r2SCAN gives CGaHf₃ in No. 63 an enthalpy of formation of -0.77 eV/atom.
r2SCAN predicts that a single rhodium impurity atom in AlCo₆Si in No. 123 has a ΔH_sol(Rh) of -0.42 eV, a solution energy of Rh at the solubility limit of 0.80 eV and a volume change per Rh solute atom of 4.8 Å³.
a hydrogen-like model (on r²SCAN's band mass) gives an interstitial H atom in PdSe in No. 135 (remark: a hydrogen-like estimate) a donor energy level below the bottom of the conduction band of 0.01 eV and a deepest defect transition level, from the nearer of the VBM and CBM of 0.01 eV.
r2SCAN predicts that La2PdGa3 in Cm has a magnetization M of 0.00 μB per atom.
HSE06 predicts that Rb2Zn3F8 in C2/m has a computed band gap of 6.59 eV.
r2SCAN gives CoCuSc₂Sn₂ in No. 156 a ρ of 6.60 g/cm^3, an energy above the convex hull of competing phases of 41 meV per atom, an E_coh per atom of 4.37 eV/atom and a total density of states (TDOS) at EF of 0.46 per eV per atom.
r²SCAN with spin-orbit coupling gives chalcopyrite GeMgP₂ a r2SCAN spin splitting at the valence band maximum of 0.000 meV, a VBM k-linear spin-splitting strength (r2SCAN+SOC) of 0.02 eV Å, a r2SCAN Rashba fraction of the VBM spin texture of 0.00 %, a r2SCAN spin splitting at the conduction band minimum of 0.000 meV and a linear spin-splitting coefficient at the conduction band minimum (r2SCAN) of 0.05 eV Å.
r2SCAN predicts that Ir₃MgTi₂ in No. 164 has a ρ of 13.03 g/cm^3, an energy above the convex hull of competing phases of 44 meV per atom, an E_coh per atom of 6.26 eV/atom and a total density of states (TDOS) at EF of 0.69 per eV per atom.
r2SCAN gives Ni₂SnTi in No. 225 a ρ of 8.45 g/cm^3, an energy above the convex hull of competing phases of 56 meV per atom, an E_coh per atom of 4.74 eV/atom and a total density of states (TDOS) at EF of 0.58 per eV per atom. In experiments on it, the density is 8.35 g/cm³ (AlCu2Mn type, powder, X-ray density).
r2SCAN predicts that a HfInNTi(101̄0) slab in No. 164 has an E_surf of 1.48 J/m².
r²SCAN+rVV10 gives Ag₅Mg₂Sn in No. 55 a ρ of 8.11 g/cm^3, an energy above the convex hull of competing phases of 17 meV per atom, an E_coh per atom of 2.97 eV/atom and a total density of states (TDOS) at EF of 0.27 per eV per atom.
r2SCAN gives BaN₂Si in No. 64 (gap: HSE06, wavelength: 589, thickness: 500) a computed Kane energy parameter of the lowest vertical band-to-band transition of 0.00 eV.
r2SCAN predicts that In₃₁S₃₂Ta in No. 8 (remark: the magnetic order is undecided) has a magnetization M of 0.03 μB per atom.
r²SCAN+rVV10 gives a Ca₁₁Cu₄In₉(110) slab in No. 65 an E_surf of 0.86 J/m².
r2SCAN gives Pb7CuTi8O24 in P4mm a ρ of 7.12 g/cm^3, an energy above the convex hull of competing phases of 18 meV per atom and an E_coh per atom of 5.73 eV/atom.
r2SCAN predicts that Cu₂Se₂SnTe₂Zn in No. 1 has an enthalpy of formation of -0.36 eV/atom.
r2SCAN predicts that the (210) surface of Pd2Sn in Pnma has a work function Φ of 4.66 eV.
r2SCAN gives a Ga₆O₁₁Sr₂(031) slab in No. 58 (remark: may be polar) an E_surf of 1.44 J/m².
r2SCAN gives a Mo₃Ta₂(105) slab in No. 139 a work function Φ of 4.64 eV.
r2SCAN gives an Al₈In₈O₃₂SnZn₇(110) slab in No. 42 an ionization potential of 5.02 eV.
r2SCAN predicts that an Au₂KSn(101) slab in No. 62 has an E_surf of 0.34 J/m².
r²SCAN+rVV10 predicts that Br₃NbO in No. 113 has a magnetization M of 0.00 μB per atom.
HSEsol gives GaGe26Te27 in Fm-3m an enthalpy of formation of -0.05 eV/atom.
a hydrogen-like model (on r²SCAN+rVV10's band mass) gives interstitial H in HgCdSe2 in P-4m2 (remark: a hydrogen-like estimate) a deepest defect transition level, from the nearer of the VBM and CBM of 0.00 eV and a donor energy level below the bottom of the conduction band of 0.00 eV.